Within PBEsol, a SnSeS(110) slab (space group Imma) (10.6 Å film) is found to have an ionization potential (IP) of 5.8 eV.

an AlSc3N4(11-20) slab (space group R-3m) (4.7 Å film) was studied in HSE06, where its ionization potential (IP) equals 3.8 eV.

Within PBE+D3(BJ), TaHfSe4 (space group C2/m) is found to have a V/N of 22 Å³ per atom.

AlAgAu (space group R3m) was studied in PBE (remark: doubtful: it includes the strain energy of another functional's geometry), where its E_form equals -0.1 eV per atom.